| formula | space group | system | functional | result |
|---|---|---|---|---|
| BaSn₃S₄ | Pm | Al dopant on a Sn site (Al_Sn) (site 3 of 3), 1/12 substitution | MACE-MPA-0 (machine-learned potential) | substitutional energy -0.5 eV |
| ordered Ta₁.₂₅Nb₀.₇₅C | Cm | neutral C vacancy (V_C) (next to 3 Nb and 3 Ta), vs. pure elements, 36 atoms/cell | PET-OMat-S (machine-learned potential) | E_form 2.7 eV |
| Hf3S5Te | P31m | - | r2SCAN+D3(BJ) | a 6.379 angstrom; lattice parameter c 6.232 angstrom |
| Sr₂In₃ | C2/m | Cd dopant on an In site (Cd_In) (9-fold site), 1/18 substitution | HSE | average DOS within approximately ±0.4 eV of the Fermi level 0.601 states/eV per atom |